DFT results

Q: What does hybrid DFT (HSE06) give for tetragonal NiAu2In in P4/mmm?
A: The formation energy is 0.01 eV atom⁻¹.

Q: What does r²SCAN+SOC give for trigonal In3NSb2 in P3m1?
A: The average volume per atom is 28.1 Å^3/atom.

Task: estimate the hybrid DFT (HSE06) result for cubic NiAlGe in F-43m (uniaxially strained by +1.6% along [110]).
Answer: average volume per atom 14.6 Å^3/atom

Q: What does hybrid DFT (HSE06) give for rhombohedral Ti2GaN in R3m (lattice fixed to that of Ti2AlN)?
A: The calculated energy band gap is 0.00 eV.